[rev-vdW-DF2] the reaction Mo(cyclo[CCHCHCHCHCH])(C6H6)* → Mo(C6H6)* + cyclo[CCHCHCHCHCH]* on Mo(321) (remark: this method missed its lab check; the barrier may be too low, as DFT didn't follow the whole path; the barrier may be far too high, as the path may not begin at the reactant's lowest pose): activation barrier from the adsorbed reactant = 0.65 eV
[optB88-vdW//rev-vdW-DF2] the reaction CH3CH* → CH2CH* + H* on Si-terminated Mo3Si(110) (remark: the same calculation in rev-vdW-DF2 missed its lab check): activation barrier from the adsorbed reactant = 0.60 eV
[RPBE//rev-vdW-DF2] the reaction cyclo[CH(SiH)CHCHCHCH]* → (Cp)* + SiH* on Co/Si-terminated CoSi(100): activation barrier from the adsorbed reactant = 0.63 eV
[rev-vdW-DF2] dissociation of adsorbed CH3CCH2 into adsorbed CH2CCH2 and H on Mo/N-terminated β-Mo2N(001) (remark: this method missed its lab check): activation barrier from the adsorbed reactant = 0.25 eV
[r²SCAN+rVV10//rev-vdW-DF2] splitting of an adsorbed CHCCHC molecule into 2 CHC adspecies on Ru(0001) (remark: the same calculation in rev-vdW-DF2 missed its lab check): activation barrier from the adsorbed reactant = 1.24 eV
[RPBE//rev-vdW-DF2] the reaction CH3* → CH2* + H* on Ni/Si-terminated NiSi(010) (axes b < a < c): activation barrier from the adsorbed reactant = 1.55 eV
[RPBE//rev-vdW-DF2] reaction iPr-amd* → CH3CH(CH3)NCCH3* + CH3CH(CH3)N* on Al-terminated θ-CuAl2(001), iPr-amd: N,N'-diisopropylacetamidinate: activation barrier from the adsorbed reactant = 0.70 eV
[rev-vdW-DF2] reaction Ir(C2H4)2(Cp)* → Ir(C2H4)(Cp)* + C2H4* on Ir(111) (remark: this method missed its lab check; only an estimate, as no saddle converged): activation barrier from the adsorbed reactant = 1.19 eV, energy of the transition state relative to the gas-phase reactant = 0.12 eV
[r²SCAN+rVV10//rev-vdW-DF2] splitting of W(CH3)3* into W(CH3)2* and CH3* on the tetragonal WSi2(112) surface with silicon as the outermost layer (remark: the same calculation in rev-vdW-DF2 missed its lab check; the saddle has no imaginary mode on a rigid slab; further bonds break past the saddle): activation barrier from the adsorbed reactant = 0.26 eV
[RPBE//rev-vdW-DF2] Rh(111) surface reaction C4(star, ad) → CCC(ad) + C(ad), star-C4: three bare carbon atoms around a fourth: activation barrier from the adsorbed reactant = 0.70 eV
[rev-vdW-DF2] surface reaction Al(CH2CHCH2)(CH3)_ads → Al(CH3)_ads + CH2CHCH2_ads at the Al/Rh-terminated (110) surface of RhAl (remark: this method missed its lab check): activation barrier from the adsorbed reactant = 0.10 eV
[optB88-vdW//rev-vdW-DF2] the reaction Al(N(CH3)2)F* → Al(N(CH3)2)* + F* on Al/Co-terminated CoAl(110) (remark: the same calculation in rev-vdW-DF2 missed its lab check): activation barrier from the adsorbed reactant = 1.00 eV
[optB88-vdW//rev-vdW-DF2] the reaction CHNH2* → CHNH* + H* on Al-terminated RuAl(100) (remark: the same calculation in rev-vdW-DF2 missed its lab check): activation barrier from the adsorbed reactant = 0.76 eV
[RPBE//rev-vdW-DF2] loss of one N atom from adsorbed HCN to the surface, forming CH* and N*, on Si-terminated TaSi2(10-12): activation barrier from the adsorbed reactant = 0.86 eV, energy of the transition state relative to the gas-phase reactant = -0.39 eV
[RPBE//rev-vdW-DF2] dissociation of adsorbed CH2NCH2 into adsorbed CH2NCH and an adsorbed H atom on Ni-terminated δ-Ni2Si(100) (axes b < a < c): activation barrier from the adsorbed reactant = 0.93 eV
[rev-vdW-DF2] reaction Ti(N(CH3)2)2* → Ti(CH3NCH2)(N(CH3)2)* + H* on Si/Ti-terminated C54-TiSi2(131) (axes a < b < c) (remark: this method missed its lab check): activation barrier from the adsorbed reactant = 0.48 eV
[r²SCAN+rVV10//rev-vdW-DF2] decomposition step of surface-bound cyclic CH2CH2CH2CHCH to cyclic CH2CH2CHCHCH plus adsorbed H on Ni(111) (remark: the same calculation in rev-vdW-DF2 missed its lab check): activation barrier from the adsorbed reactant = 0.45 eV, energy of the transition state relative to the gas-phase reactant = -0.89 eV
[r²SCAN+rVV10//rev-vdW-DF2] dissociation of adsorbed cyclo[C(CCH)CHCHCHCH] into cyclo[C(CCH)CCHCHCH]* and H* on Al/Ir-terminated IrAl(110) (remark: the same calculation in rev-vdW-DF2 missed its lab check): activation barrier from the adsorbed reactant = 0.51 eV
[RPBE//rev-vdW-DF2] decomposition of the OH adsorbate to H and O adatoms on cobalt (0001): activation barrier from the adsorbed reactant = 1.03 eV
[rev-vdW-DF2] SiCl2I2* → SiCl2I* + I* step on the Si-terminated IrSi(011) slab (axes b < a < c) (remark: this method missed its lab check; DFT didn't follow the whole path): activation barrier from the adsorbed reactant = 0.09 eV, energy of the transition state relative to the gas-phase reactant = -0.74 eV
[rev-vdW-DF2] SiI2OH* → SiIOH* + I* on the Si-terminated tetragonal MoSi2(112) surface (remark: this method missed its lab check): activation barrier from the adsorbed reactant = 0.14 eV
[r²SCAN+rVV10//rev-vdW-DF2] the reaction BBr3* → BBr2* + Br* on W(110) (remark: the same calculation in rev-vdW-DF2 missed its lab check; the saddle is mainly another motion than the bond's breaking): activation barrier from the adsorbed reactant = 0.09 eV, energy of the transition state relative to the gas-phase reactant = -0.87 eV
[r²SCAN+rVV10//rev-vdW-DF2] the reaction SiOCH3* → CH3O* + Si* on Si-terminated NbSi2(10-12) (remark: the same calculation in rev-vdW-DF2 missed its lab check): activation barrier from the adsorbed reactant = 1.11 eV
[rev-vdW-DF2] CF2C(O)CC(CF)O* dissociation into CF2C(O)CCO* and CF* on Cu(111) (remark: this method missed its lab check): activation barrier from the adsorbed reactant = 0.93 eV